Computed values

[r2SCAN] tetragonal MnAlSi [I4mm], NM calculation: ρ = 5.13 g/cc, E_coh = 4.12 eV per atom
[r2SCAN] MgCu2-type SrAl₂: ρ = 3.34 g/cc, E_coh = 3.28 eV per atom, N(EF) = 0.44 per eV per atom; vs experiment: SrAl2 (orthorhombic, Imma): density = 3.12 g/cm³
[r²SCAN+U] cubic BaFe₃Hf₄O₁₂ [Im-3]: ρ = 8.18 g/cc, energy above the convex hull of competing phases = 67 meV atom⁻¹
[PBE] hexagonal HfNiAl [P-62m]: ρ = 9.28 g/cc, energy above the convex hull of competing phases = -74 meV atom⁻¹, E_coh = 5.51 eV per atom, N(EF) = 0.36 per eV per atom
[r2SCAN] β-NaVO₃: ρ = 2.96 g/cc, energy above the convex hull of competing phases = 10 meV atom⁻¹, E_coh = 5.35 eV per atom; vs experiment: density = 2.92 g/cm³ (β, metamunirite, calculated from unit cell, X-ray)
[r2SCAN] KGaTe2 [I-42d]: ρ = 4.15 g/cc, energy above the convex hull of competing phases = 35 meV atom⁻¹, E_coh = 2.87 eV per atom
[r²SCAN+U] tetragonal BaV₆O₁₂ [I4/m]: ρ = 4.79 g/cc, energy above the convex hull of competing phases = 5 meV atom⁻¹
[r²SCAN+U] orthorhombic CaMnO₃ [Pnma]: ρ = 4.61 g/cc, energy above the convex hull of competing phases = 12 meV atom⁻¹